First-principles data

According to LC-ωPBE, a Si dangling bond (backed by three O) near the interface of SiO2 on Si(001) under 1.5% biaxial compression (3.6 Å into the amorphous SiO2 from interface 2, total charge 0, reaction: Si• + H2 → Si-H + H) (remark: one path at one site in one model; an end point may not be fully relaxed; the same calculation in HSE06 missed its lab check) has an energy of the initial state relative to the neutral dangling bond alone and H2 in the gas of 0.04 eV, an energy of the transition state relative to the neutral dangling bond alone and H2 in the gas of 0.56 eV, an energy of the final state relative to the neutral dangling bond alone and H2 in the gas of 0.29 eV and a reaction energy from separated reactants to separated products of 0.26 eV.